Calculated properties

baddeleyite-type HfO2, complex of a vacant O site and a substitutional Zr impurity at the Hf site, charge -1, spin 1/2, on the O site with 4 Hf at a mean 2.20 Å, about C1 symmetry, nucleus: Hf with 6 O at 2.05 to 2.25 Å, 3.36 Å from the atom with the most spin
functional: r2SCAN on HSE06 geometries
Voronoi spin population of the atom: 0.075 electrons

4H-SiC (space group P6_3mc, hexagonal), complex of a substitutional Sc impurity at the Si site and a substitutional Sc impurity at the Si site, 4H polytype, charge -1, spin 1/2, on the quasi-cubic site of Si and the quasi-cubic site of Si, about C1 symmetry, nucleus: Sc with 4 C at 2.09 to 2.13 Å, part of the defect, 2.12 Å from the atom with the most spin
functional: hybrid DFT (HSE06)
Voronoi spin population of the atom: 0.043 electrons
Ns↑ − Ns↓ in the atom's PAW sphere: 0.002 electrons
net p-electron spin within the atom's projector augmented-wave sphere: 0.011 electrons
atomic d spin population ρd (PAW sphere): 0.043 electrons

HfZrO4 (space group Pc), Al on Hf's site next to La on Zr's site, polar orthorhombic phase, Hf and Zr in alternate (001) planes, charge -1, spin 1/2, about C1 symmetry, nucleus: Hf with 7 O at 2.02 to 2.35 Å, 3.65 Å from the atom with the most spin
functional: hybrid DFT (HSE06)
remark: this charge is never the stable one
Voronoi spin population of the atom: -0.001 electrons
atomic d spin population ρd (PAW sphere): -0.002 electrons